Computed values

monoclinic AgCe2Li3S6 (C2/m) | r²SCAN | b-axis electron effective mass 13 m0
K3Ta2AsSe11 (Cc) | r2SCAN+rVV10 | electron effective mass m_e* at 7° to [10−1] 0.56 m0 | electron effective mass m_e* at 16° to [101] 2.5 m0 | b-axis electron effective mass 5.8 m0
rhombohedral Li4PmTb3Te8 (R-3m) | r2SCAN+rVV10 | electron effective mass in the ab plane 0.38 m0 | electron effective mass along [001] 0.50 m0
orthorhombic ClO8Si2Y3 (Pnma) | r²SCAN | effective electron mass in the a direction 0.76 m0 | electron effective mass along [001] 1.1 m0 | b-axis electron effective mass 7.2 m0